DFT results

According to TPSS, alpha-Ge3N4 (remark: doubtful: it includes the strain energy of another functional's geometry) has an energy of formation of 0.0 eV per atom. Experimentally, Ge3N4 (phase not stated) has a formation enthalpy of -68.2 kJ/mol (298 K).
According to PW91, a two-dimensional crystal of hafnium selenide HfSe2 has an energy of formation of -1.4 eV per atom.
At the DFT-PBE level, orthorhombic NbAl2 intermetallic (space group Fddd, #70) shows an energy of formation of -0.2 eV per atom.
At the DFT (LDA) level, a two-dimensional crystal of titanium oxide TiO2 shows an energy of formation of -3.2 eV per atom.